| compound | case | method | remark | quadrupole coupling C_Q of ⁷¹Ga [MHz] | field-gradient asymmetry η |
|---|---|---|---|---|---|
| amorphous InGaZnO4 of low density (4.75 g/cm³) | Ga atom (bonded to 4 O; to 5 O without the defect; 2.20 Å from the defect) at an O vacancy (charge 0; the missing O was bonded to 1 In, 1 Ga and 2 Zn; nearest metals Zn at 2.1 Å, Ga at 2.2 Å, In at 2.3 Å, Zn at 2.4 Å and Zn at 3.0 Å) | r²SCAN | such values missed their lab check; a learned potential made the glass | 27.1 | 0.56 |